{"compound": "h-BN", "space_group": "P63/mmc", "system": "complex formed by interstitial H and a B antisite on the N site, at the measured lattice, charge 0, spin 1/2, about Cs symmetry, nucleus: B with 2 N at 1.43 to 1.44 Å and 1 B at 1.59 Å, 1.59 Å from the atom with the most spin, mean of 2 alike", "method": "r²SCAN on HSE06 geometries", "quadrupole coupling eQVzz/h of ¹¹B [MHz]": 4.52, "net spin on the atom (in its Voronoi cell) [electrons]": 0.022}